DFT results

| Formula | Case | Theory | log10 of the forward rate coefficient in s⁻¹ at 200 °C | log10 of the forward rate coefficient in s⁻¹ at 300 °C | log10 of the forward rate coefficient in s⁻¹ at 400 °C | Base-10 logarithm of the per-site reverse rate constant in s⁻¹ at 300 °C and unit coverages |
|---|---|---|---|---|---|---|
| reaction iPr-amd* → CH3CH(CH2)NC(CH3)NCH(CH3)CH3* + H* on Al-terminated θ-CuAl2(001) | iPr-amd: N,N'-diisopropylacetamidinate | harmonic transition-state theory on RPBE//rev-vdW-DF2 | -2.2 | 0.3 | 2.1 | 2.0 |